First-principles data

We ran DFT (r2SCAN) on Cs<sub>8</sub>NaLi<sub>3</sub>Ge<sub>12</sub>As<sub>4</sub> [R3, rhombohedral] and found that its mean atomic volume is 33 Å³ per atom.

When Ir7Cu [Fm-3m] is calculated with DFT (r2SCAN), the mean atomic volume is 14 Å³ per atom.

When Lu6Hf2WC8 [P-31m] is calculated with DFT (r2SCAN), the mean atomic volume is 14 Å³ per atom.

We ran DFT (r2SCAN) on Sc<sub>3</sub>Hf<sub>3</sub>Pd<sub>2</sub>Al<sub>4</sub> [F-43m, cubic] and found that its mean atomic volume is 19 Å³ per atom.

When Rb<sub>2</sub>Li<sub>2</sub>Cu<sub>2</sub>SeS<sub>2</sub> [I-4m2, tetragonal] is calculated with rev-vdW-DF2, the mean atomic volume is 20 Å³ per atom.

We ran hybrid DFT (HSE06) on Ca<sub>2</sub>MgTeO<sub>6</sub> [P2<sub>1</sub>/c, monoclinic] and found that its mean atomic volume is 12 Å³ per atom.

We ran DFT (r2SCAN) on NaHf<sub>3</sub>N<sub>4</sub> [P6<sub>3</sub>/mmc, hexagonal] and found that its mean atomic volume is 12 Å³ per atom.

When PrNdF<sub>6</sub> [C2, monoclinic] is calculated with DFT (r2SCAN), the mean atomic volume is 13 Å³ per atom.

We ran r2SCAN+rVV10 on AcBiSc<sub>14</sub>Te<sub>14</sub> [Cmcm, orthorhombic] and found that its mean atomic volume is 26 Å³ per atom.

We ran r2SCAN+rVV10 on KPb<sub>5</sub>ScO<sub>12</sub> [Cm, monoclinic] and found that its mean atomic volume is 16 Å³ per atom.

When Sc<sub>3</sub>Hf<sub>2</sub>TiC<sub>4</sub> [P-3m1, trigonal] is calculated with DFT (r2SCAN), the mean atomic volume is 15 Å³ per atom.

We ran r2SCAN+rVV10 on Cs2AuH2 [I4/mmm] and found that its mean atomic volume is 36 Å³ per atom.